{"compound": "Ba3Mn2CoO9", "space_group": "R3m", "method": "r2SCAN", "density of states within about 0.4 eV of the Fermi level [states/eV per atom]": 0.220, "spin polarisation near the Fermi level [%]": -91.50, "largest spin moment on one atom [μB]": 2.553}
{"compound": "MgScNi", "space_group": "P4/mmm", "method": "r2SCAN-L", "density of states within about 0.4 eV of the Fermi level [states/eV per atom]": 0.648}
{"compound": "Pt2Si", "space_group": "I4/mmm", "method": "PBEsol", "density of states within about 0.4 eV of the Fermi level [states/eV per atom]": 0.270}
{"compound": "WS2O", "space_group": "P4/mmm", "method": "LDA", "density of states within about 0.4 eV of the Fermi level [states/eV per atom]": 0.317}
{"compound": "Cr2FeAl", "space_group": "F-43m", "system": "neutral Cr vacancy defect (next to 4 Cr and 4 Fe), 32-atom simulation cell", "method": "v2-sregTM", "remark": "doubtful", "density of states within about 0.4 eV of the Fermi level [states/eV per atom]": 0.754, "spin polarisation near the Fermi level [%]": -75.40, "net spin moment of the cell [μB]": 13.97, "largest spin moment on one atom [μB]": 2.139}
{"compound": "MnTa2S4Se2", "space_group": "P3m1", "system": "V substituting for Ta (site 1 of 2), 1 in 8", "method": "r2SCAN+rVV10", "remark": "not the ground state; doubtful: the cells may differ in a second way, such as a distortion that only some of them made, so their differences needn't come from the stated change", "density of states within about 0.4 eV of the Fermi level [states/eV per atom]": 0.380, "spin polarisation near the Fermi level [%]": 17.24, "net spin moment of the cell [μB]": 15.16}
{"compound": "Ta3TiVC5", "space_group": "R3m", "system": "neutral C vacancy defect (site 4 of 5), 40-atom simulation cell", "method": "PBEsol", "remark": "doubtful: the cell may not be fully relaxed", "density of states within about 0.4 eV of the Fermi level [states/eV per atom]": 0.385}
{"compound": "YGa2Sb", "space_group": "P4/mmm", "system": "substitutional Bi on the Sb site, substitution level 1/8", "method": "LDA", "density of states within about 0.4 eV of the Fermi level [states/eV per atom]": 0.378}
{"compound": "HfTiW14", "space_group": "Cmmm", "system": "neutral W vacancy (site 6 of 6), 32-atom cell", "method": "HSEsol", "density of states within about 0.4 eV of the Fermi level [states/eV per atom]": 0.447}
{"compound": "Ca2Ir4ZnGe3", "space_group": "C222", "system": "substitutional Ga on the Ge site (5-fold site), substitution level 1/9", "method": "r2SCAN+D3(BJ)-ATM", "density of states within about 0.4 eV of the Fermi level [states/eV per atom]": 0.340}
{"compound": "SnSi5", "space_group": "Cmc2_1", "system": "neutral Sn vacancy defect, 36-atom simulation cell", "method": "LDA", "density of states within about 0.4 eV of the Fermi level [states/eV per atom]": 0.173}
{"compound": "Y2Ir3GaSi4", "space_group": "P-4m2", "system": "neutral antisite Ga on the Ir sublattice (5-fold site), 30-atom simulation cell", "method": "r2SCAN", "remark": "doubtful: the average over energy may be far from the value at the Fermi level itself, and can even change the other way", "density of states within about 0.4 eV of the Fermi level [states/eV per atom]": 0.376}
{"compound": "AgGa7", "space_group": "Fm-3m", "system": "neutral interstitial C, 32-atom simulation cell", "method": "PBEsol", "density of states within about 0.4 eV of the Fermi level [states/eV per atom]": 0.392}
{"compound": "Ca3Mg7In4", "space_group": "P-1", "system": "substitutional Ba on the Ca site (18-fold site), substitution level 1/6", "method": "HSE06", "density of states within about 0.4 eV of the Fermi level [states/eV per atom]": 0.391}
{"compound": "TiZr2TaSe8", "space_group": "P2/m", "method": "rVV10", "density of states within about 0.4 eV of the Fermi level [states/eV per atom]": 0.411, "shear modulus (Hill average) [GPa]": 24.31, "Young's modulus (Hill average) [GPa]": 59.98, "highest zone-centre vibration of the computed cell [cm⁻¹]": 265.3, "Poisson's ratio (Hill average)": 0.234}
{"compound": "SrCu4As2", "space_group": "P4_2/mnm", "system": "neutral native As interstitial, 28-atom simulation cell", "method": "HSE06", "density of states within about 0.4 eV of the Fermi level [states/eV per atom]": 0.191}